Task: estimate the HSE06-D3(BJ)//r²SCAN+rVV10 with a CCSD(T) cluster correction result for the etch step (*O)3SiF + HF(g) → (*O)2SiF2 + *OH (HF breaking the Si-O back bond) on a-SiO2 with F at an areal density of 4.1 × 10¹⁴ cm⁻² (at the Si that starts bonded to F at 1.56, O at 1.61, O at 1.62 and O at 1.64 Å, whose 1.64 Å bond breaks, 1.45 nm² cell) (remark: not checked against measurements; one patch of a glass that a learned potential made; one site of one small amorphous model; the surface is metastable, as it has a lower form).
Answer: E_ads = E(surface + reactant) − E(surface) − E(reactant) -0.24 eV and product energy relative to the separated reactants -1.17 eV

Q: What does HSE06-D3(BJ)//r²SCAN+rVV10 give for the etch step (*Ge)2(*GeH)Ge• + PF5(g) → (*Ge)2(*GeH)GeF + PF4(g) (the dangling bond taking F from PF5) on Ge(100)-(2×1), with one H on each dimer atom (1.28 nm² cell) (remark: not checked against measurements; a state is metallic, and so sensitive to the k-mesh; its electronic state is in doubt)?
A: The E_ads = E(surface + reactant) − E(surface) − E(reactant) is -0.21 eV.